* Ca₂CdBi₂ (Cmc2₁, no. 36): DFT (PBEsol) V/N 30 Å^3/atom
* Ga₄NP₂As (Cm, no. 8), (010) surface, 3.7 Å film: DFT (PBEsol) CBM depth below vacuum 3.5 eV
* AuCrTe₂ (R-3m, no. 166), (11-20) surface, 3.9 Å film: PBEsol+SOC (remark: doubtful: it includes the strain energy of another functional's geometry) surface energy 0.4 J m⁻²
* Mg₆S₅Se (C222, no. 21): hybrid DFT (HSE06) V/N 23 Å^3/atom
* Y3Pt2PdIn2Sn (Amm2), (010) surface, 13.3 Å film: PET-OMat-S (machine-learned potential) surface energy 1.3 J m⁻²
* Rb2PdCl3I (Amm2): DFT (r2SCAN) formation enthalpy -1.5 eV atom⁻¹
* Cd7Se6Te (R3m), Bi substituting for Cd (site 5 of 7), 1 in 21: optB86b-vdW computed gap between the highest occupied and lowest unoccupied levels 0.000 eV
* Pd₂AuSn₄ (R-3m, no. 166): PET-OMat-S (machine-learned potential) bulk modulus B0 78 GPa
* alpha-ZrNCl (Pmmn): r²SCAN+D3(BJ) a-axis length 3.536 Å, lattice parameter b 4.117 Å, unit-cell parameter c 8.100 Å, mass per unit volume 3.963 g/cm^3, mean distance to the closest neighbouring atom 2.297 Å, mean interlayer distance 8.100 Å
* Mg₄IrCu₂ (R-3m, no. 166): DFT (r2SCAN) a-axis length 4.381 Å, unit-cell parameter c 21.25 Å, mass per unit volume 5.875 g/cm^3, mean distance to the closest neighbouring atom 2.632 Å, shortest interatomic distance 2.578 Å
* barium silicide (Pnma, no. 62), point defect Mo_Si (site 1 of 3), 1 in 16: DFT (PBEsol) (remark: doubtful) net spin magnetization integrated over the cell 1.982 Bohr magnetons
* Mn₂ZrGe₂ (I4/mmm, no. 139): PET-OMat-S (machine-learned potential) (remark: without LO-TO splitting) ω_max(Γ) 307 cm⁻¹
* MoPt3Pd3 (P63/m), (0001) surface, 11.2 Å film: DFT (PBEsol) density of states within about 0.2 eV of the Fermi energy 0.867 states/eV per atom
* Ba₂Cu₃O₅ (Cmmm, no. 65): DFT (r2SCAN) V/N 15 Å^3/atom
* VRh₃ (Pm-3m, no. 221), (311) surface, 5.7 Å film: r²SCAN+D3(BJ) computed bandgap 0.0 eV
* SrV₃O₇ (Pmmn, no. 59), point defect In_V (10-fold site), 1 in 12: DD-r²SCANH (remark: doubtful) computed maximum bandgap in the neighbourhood of the Fermi energy 2.279 eV, computed gap between the highest occupied and lowest unoccupied levels 2.279 eV
* Ti₂CuAl₄ (R3m, no. 160), (11-20) surface, 5.6 Å film: HSE12 work function 3.9 eV
* RbTl3La2In2O8 (C2/m): DFT (r2SCAN) (remark: doubtful: the cell and its end members may not have kept one structure) ΔE_mix vs. P2/m Rb₂LaInO₄ and P2/m Tl₂LaInO₄ 0.113 meV per atom
* diamond cubic Si (Fd-3m), Br substituting for Si, 1 in 54: r²SCAN-L computed gap between the highest occupied and lowest unoccupied levels 0.000 eV
* Mg₅Zn₂In (Fmmm, no. 69), point defect Cd_In, 1 in 4: hybrid DFT (HSE06) density of states within about 0.4 eV of the Fermi energy 0.320 states/eV per atom
* 1T-TiSe2 (P-3m1): rev-vdW-DF2+SOC density of states within about 0.4 eV of the Fermi energy 0.367 states/eV per atom
* stannite CZGeS, point defect Co_Zn, 1 in 4: DFT (r2SCAN) computed maximum bandgap in the neighbourhood of the Fermi energy 0.568 eV, computed gap between the highest occupied and lowest unoccupied levels 0.568 eV; vs measured: undoped Cu2ZnGeS4 (stannite, I-42m): band gap = 2.25 eV (300 K, direct)
* Ba2Al7Ge (P-4m2), Pb substituting for Al (site 3 of 5), 1 in 28: DFT (r2SCAN) a-axis length 4.665 Å, unit-cell parameter c 11.01 Å, ⟨dNN⟩ (dopant site, 4-fold coordination) 2.806 Å, per-atom volume change ΔV/V0 1.404 %
* MgCdHgZnS₄ (I-4, no. 82): DFT (PBEsol) polycrystalline longitudinal sound velocity 4.352 km/s, S-wave velocity of the polycrystalline material 2.059 km/s, Debye temperature from elastic constants 243.1 K
* chromium thiochloride (P3m1, no. 156), sheet, 1 layer: evGW0@r²SCAN computed bandgap 4.3 eV
* Y₅TeSe₅ (C2/m, no. 12), (100) surface, 12.2 Å film: DFT (r2SCAN) mean distance to the closest neighbouring atom 2.808 Å, slab thickness between the outermost nuclei 10.57 Å, shortest interatomic distance 2.732 Å
* LaY₂ScP₄ (P2/m, no. 10), point defect Sn_P (next to 1 La, 2 Sc and 3 Y), 1 in 16: BLYP density of states within about 0.4 eV of the Fermi energy 0.242 states/eV per atom
* Sc₃BiSe₄S₂ (P2₁/m, no. 11): DFT (r2SCAN) average electron effective mass 1.40 m0
* Ir3Rh, (0001) film, about 11 Å thick: hybrid DFT (HSE06) computed bandgap 0.0 eV
* güggenite (MgCu₂O₃), point defect As_O (4-fold site), 1 in 24: hybrid DFT (HSE06) density of states within about 0.4 eV of the Fermi energy 0.196 states/eV per atom
* In₆Al₂As₇Sb (P3m1, no. 156), point defect Ge_As (site 4 of 7), 3.57% Ge: hybrid DFT (HSE06) computed gap between the highest occupied and lowest unoccupied levels 0.000 eV
* ilmenite-type ZnGeO3 (R-3), (10-11) surface, 8.2 Å film: hybrid DFT (HSE06) computed bandgap 3.6 eV